{"formula": "Sr2PdPtBi2", "sg": "Pc", "xc": "PBEsol", "Debye temperature (elastic) [K]": 166.4}
{"formula": "LaY3Te4F4", "sg": "P2/m", "xc": "PET-MAD-S 1.6 (machine-learned potential)", "Debye temperature (elastic) [K]": 250.4}
{"formula": "Ca3Mg", "sg": "P6_3/mmc", "xc": "PET-OMAD-S (machine-learned potential)", "Debye temperature (elastic) [K]": 220.5}
{"formula": "Hf2CN4", "sg": "P-3m1", "xc": "LDA", "Debye temperature (elastic) [K]": 279.4}
{"formula": "SrZn2GaSn", "sg": "Imm2", "xc": "r2SCAN", "Debye temperature (elastic) [K]": 280.4}
{"formula": "CdPb3S4", "sg": "Pm-3m", "xc": "MACE-MPA-0 (machine-learned potential)", "Debye temperature (elastic) [K]": 210.7}
{"formula": "KSrSb", "sg": "P6_3/mmc", "xc": "PBEsol", "Debye temperature (elastic) [K]": 212.4}
{"formula": "ZrTaNb", "sg": "I4mm", "xc": "PBEsol", "Debye temperature (elastic) [K]": 256.6}
{"formula": "ordered Cs0.5Na0.5LiTe", "sg": "P4mm", "xc": "PBEsol", "Debye temperature (elastic) [K]": 141.8}
{"formula": "KTlO2", "sg": "P-3m1", "xc": "PBEsol", "Debye temperature (elastic) [K]": 270.1}
{"formula": "ordered In0.5Ga0.125Al0.375Sb", "sg": "P-4m2", "xc": "PBEsol", "Debye temperature (elastic) [K]": 228.4}
{"formula": "ordered Ta0.5Nb0.5AsO5", "sg": "Amm2", "xc": "HSE06", "Debye temperature (elastic) [K]": 391.2}
{"formula": "NaAlS2", "sg": "C2/c", "xc": "PET-OMat-S (machine-learned potential)", "Debye temperature (elastic) [K]": 284.4}
{"formula": "Y6In3PN2", "sg": "C2/m", "xc": "PBEsol", "Debye temperature (elastic) [K]": 317.5}
{"formula": "La2Fe2Al2C", "sg": "C2/m", "xc": "HSE06", "Debye temperature (elastic) [K]": 345.4}
{"formula": "ordered In0.25Ga0.75Sb", "sg": "Amm2", "xc": "PET-OMAD-S+D3(BJ) (machine-learned potential)", "Debye temperature (elastic) [K]": 221.1}